We ran rev-vdW-DF2 on Rh(PF3)2* → Rh(PF3)* + PF3* on Rh(111) (remark: an earlier saddle may be higher) and found that its length of the breaking Rh-F bond in the transition state is 2.85 Å, its TS imaginary mode frequency with a frozen slab (absolute value) is 27 cm-1, its q_Bader(ads) at the TS is 0.06 e and its zero-point vibrational energy correction to the forward reaction barrier is -0.01 eV.
When an In atom (bonded to 5 O at 2.04 to 2.28 Å) in low-density a-InGaZnO4 (ρ = 5.24 g/cm³) (undefected host, quenched structure no. 2) is calculated with HSE06 on r2SCAN geometries (remark: such values missed their lab check, which had only other elements; a learned potential made the glass), the ¹¹⁵In NQCC (C_Q) is 160 MHz.
We ran HSE06 on w-AlN:In with In at 25% of cation sites, located in every other (0001) cation plane (variable-cell relaxation to zero stress, Al36In12N48 supercell) (remark: the same calculation in r2SCAN+rVV10 missed its lab check) and found that its ε∞,⊥ is 4.62 and its high-frequency relative permittivity ε∞ along c is 4.84.
We ran ωB97X-D3(BJ) on gaseous HfCp2Br2⁻ (doublet, anion of: dibromobis(cyclopentadienyl)hafnium) and found that its net Hirshfeld charge on the Hf atom is 0.39 e, its Hirshfeld fragment charge of each Cp is -0.32 e, its Hirshfeld charge on each Br atom is -0.38 e, its Hirshfeld spin on Hf is 0.55, its Hirshfeld spin population on each cyclopentadienyl ligand is 0.17 and its Hirshfeld spin population on each Br atom is 0.05.
We ran HSE06 on diffusion of interstitial Al in gallium arsenide (path: the lowest for long-range travel, charge +3) (remark: the same calculation in r2SCAN missed its lab check) and found that its pressure derivative of the migration barrier, dE_m/dP is 0.1 Å3, its dE_m/dε for in-plane biaxial strain, (001) plane (ε > 0 in tension) is 0 meV/%, its smallest signed change in migration barrier per unit tensile strain over all orientations, uniaxial stress along [110] is -5 meV/% and its upper limit over orientations of the slope of hopping barrier versus tensile strain, uniaxial loading along [110] is 5 meV/%.
When the CF2BrCFBr + F channel of gas-phase CF2BrCF2Br dissociation (parent molecule: 1,2-dibromotetrafluoroethane) is calculated with B2GP-PLYP-D3(BJ)//ωB97X-D3(BJ) (remark: not checked against measurements), the bond dissociation energy at 0 K is 4.77 eV.
When a Pca2_1 HfO2 (011) slab in vacuum (8 cation layers) (polar axis: c, in-plane lattice: relaxed, areas: as cut, surfaces: bare, face labels: by as-cut polarization) is calculated with r2SCAN+rVV10 (remark: not checked against measurements; the film left that phase as it relaxed, and what it became depends on the search), the ⟨q_Bader⟩ of cations in cation layer 7 (numbered from the surface that P points to) is 2.62 e and the ⟨q_Bader⟩ of cations in cation layer 8 (numbered from the surface that P points to) is 2.61 e.
When a Zn atom (bonded to 4 O; 3.53 Å from the defect) at interstitial H (charge -1; as a hydroxyl; nearest metals Zn at 2.3 Å, Zn at 2.4 Å, Ga at 2.5 Å, Zn at 2.5 Å and Zn at 2.6 Å) in amorphous gallium-zinc oxide (1:5 Ga:Zn) is calculated with r2SCAN (remark: not checked against measurements; a learned potential made the glass; it may ionize in a larger cell; metals trap two of the electrons, and in HSE06 such forms are almost never as stable as charge +1; includes a lasting rearrangement of the glass; without the cell's charged background, about 0.2 eV higher per unit of positive charge; with the core hole its sign may differ), the initial-state Zn 1s binding energy relative to the average for zinc in the defect-free film is 0.01 eV and the Zn 1s binding energy shift in the initial-state approximation, relative to the same atom without the defect is 0.02 eV.
We ran BEEF-vdW on rescaled rev-vdW-DF2 geometries on Sn_Ru in the outermost atomic layer of Ru(0001) (remark: the same calculation in rev-vdW-DF2 missed its lab check on pure metals) and found that its substitutional energy of Sn at the Ru site (reference states: crystalline α-Sn and Ru) is -1.67 eV and its energy of segregation from the corresponding site 4.2 Å deep to this site (negative if favorable) is -2.38 eV.
We ran r2SCAN+rVV10 on Mo(CO)6 adsorbed on bare Mo(110) slab (surface cell area 1.12 nm²) (remark: the adsorbed molecule has a nearly broken bond) and found that its adsorption energy of the intact molecule, negative when bound is -5.35 eV.
We ran B2GP-PLYP-D3(BJ)//ωB97X-D3(BJ) on the I-loss channel forming Mn(CO)5⁻ in DEA to gaseous MnI(CO)5 (remark: not checked against measurements; the double hybrid and the other functionals disagree) and found that its 0 K thermochemical limit for the reaction is -1.90 eV.
We ran DD-PBE0 on HSE06 geometries on the Sn vacancy adjacent to H in an interstitial position in cassiterite (tin dioxide) (charge -2, spin 1/2, about C1 symmetry, nucleus: Sn with 6 O at 1.94 to 2.13 Å, 2.1 Å from the atom with the most spin) (remark: the isotropic part lacks core polarization) and found that its isotropic component of the tin-119 hyperfine tensor is 155 MHz and its anisotropic part (A∥ − a)/2 of the ¹¹⁹Sn hyperfine interaction is 6.07 MHz.
When a substitutional Ge impurity at the Hf site in zircon-type hafnium silicate (in the q = -2 charge state) is calculated with r2SCAN (remark: such values missed their lab check), the O 1s ΔBE (initial state, defective minus perfect crystal, 4-atom average at 2.2 Å from the defect center) is -1.20 eV and the O 1s ΔBE (initial state, defective minus perfect crystal, 4-atom average at 2.5 Å from the defect center) is -1.14 eV.
We ran PBE0-D3(BJ)/SMD//B3LYP-D4 on the reaction in water in which HF, acting with acetic acid, cleaves the Si–Ge bond of a Si(GeH3)(OH)2-GeH3 cluster used to model SiGe (3 additional explicit water molecules, 1 M preassociated etchant, associative pathway) (remark: this method missed its lab check; the change with temperature is unreliable; ωB97M-V's barriers for Ge and SiGe are far above those from measured etch rates) and found that its log10(k_Eyring/s⁻¹) per bond at 80 °C with 1 mol/L pre-associated etchant is 3.1.
When an O atom (bonded to 2 In and 2 Zn; 3.92 Å from the defect) at an O vacancy holding one H (charge -1; as H on metal; the missing O was bonded to 1 In and 3 Zn; nearest metals Zn at 1.5 Å, Zn at 2.0 Å, Zn at 2.1 Å, In at 2.1 Å and In at 3.5 Å) in amorphous In-Zn oxide (In:Zn = 1:3) is calculated with LAK on r2SCAN geometries (remark: such values missed their lab check; a learned potential made the glass; it may ionize in a larger cell; metals trap two of the electrons, and in HSE06 such forms are almost never as stable as charge +1; the sign means little, as η is near 1), the C_Q (e²qQ/h) of ¹⁷O is 2.40 MHz.
When the clean α-Al2O3(0001) surface with an adsorbed Zn_3 cluster (lowest-energy non-flat-lying structure) is calculated with r2SCAN+rVV10, the d_min(Zn-Zn) in the cluster is 2.46 Å, the shortest distance to a surface O atom is 2.08 Å, the Bader net charge on the supported cluster (positive = electron-deficient) is 0.13 e, the net spin magnetisation of the cluster by Hirshfeld partitioning is 0.0 μ_B and the adhesion energy of the cluster to the support, without cluster relaxation energy (positive = attractive) is 2.00 eV.
We ran r2SCAN+rVV10 on wurtzite Al0.67Sc0.33N doped with 16.7% La on the cation sites ((0001) film, +2% biaxial strain, one Al24Sc16La8N48 SQS, lowest-barrier unconstrained switching path found, 48 f.u.) and found that its transition-state volume per cation is 26.62 Å3, its c/a ratio at the saddle point is 1.452 and its computed E_gap (at the transition state) is 2.54 eV.
When SrPdCd2 (No. 63) (at the r2SCAN equilibrium geometry, lattice constants ordered a < c < b) is calculated with LAK, the ⟨vF⟩ is 6.62 ×10⁵ m/s.
We ran ωB97M-V//r2SCAN+rVV10 on the reaction Al* + F* + Hacac(g) → Al(acac)* + HF(g) at a top Al atom (originally bonded to 4 F and 2 O) on amorphous AlOF model (rebuilt surface geometry, in-plane cell area 1.39 nm²) (remark: not checked against measurements; one site of one small amorphous model) and found that its reaction energy ΔE for taking up the ligand is -1.10 eV.
We ran transition-state theory on optB88-vdW//r2SCAN+rVV10 on methylsilane adsorbed on (110)-oriented silicon terminated with one hydrogen per topmost surface atom (surface cell area 1.25 nm²) (remark: not checked against measurements) and found that its 150 °C rate constant for desorption as the intact molecule, as log10(k/s⁻¹) is 12.3, its 250 °C rate constant for desorption as the intact molecule, as log10(k/s⁻¹) is 12.7, its 350 °C rate constant for desorption as the intact molecule, as log10(k/s⁻¹) is 13.0 and its 450 °C rate constant for desorption as the intact molecule, as log10(k/s⁻¹) is 13.2.
When the gas-phase reaction AlH(CH3)I → Al(CH3) + HI is calculated with transition-state theory on ωB97M-V//PBE0-D3(BJ) with Lindemann falloff (remark: this method missed its lab check on main-group rates), the log10 k (s⁻¹) at 300 °C in 100 Pa N2 is -11.1.
We ran r2SCAN on a Ga atom (bonded to 5 O; 3.70 Å from the defect) at interstitial H (charge -1; as a hydroxyl; nearest metals In at 2.6 Å, In at 2.7 Å, In at 2.7 Å, In at 2.8 Å and In at 2.9 Å) in amorphous multicomponent oxide with In, Ga and Zn cations in a mole ratio of 10:1:1 (remark: such values missed their lab check; a learned potential made the glass; it may ionize in a larger cell; metals trap two of the electrons, and in HSE06 such forms are almost never as stable as charge +1) and found that its NQCC C_Q for Ga-71 is 15.1 MHz and its EFG asymmetry parameter η is 0.61.
We ran B2GP-PLYP-D3(BJ)//ωB97X-D3(BJ) on dissociative electron attachment to gas-phase MoBr(CO) producing MoBr⁻ and CO (remark: not checked against measurements) and found that its 0 K thermochemical limit for the reaction is 0.25 eV.
When an O vacancy near the interface of amorphous HfO2 on amorphous InGaZnO4 (1.9 Å into the amorphous HfO2 from interface 1, total charge 0, reaction: the O vacancy + H2 → 2 H on its cations) is calculated with r2SCAN (remark: one path at one site in one model; only H's modes are counted; not checked against measurements), the zero-point energy of the transition state minus that of the reactant state, with hydrogen is -0.128 eV, the ΔZPE of the forward barrier for D is -0.091 eV, the zero-point vibrational energy correction to the reverse activation barrier, ordinary hydrogen (¹H) is -0.155 eV, the ZPE correction to the reverse activation energy (D) is -0.110 eV, the ZPE correction to the reaction energy (H) is 0.027 eV and the change in reaction energy due to zero-point energy, deuterated is 0.019 eV.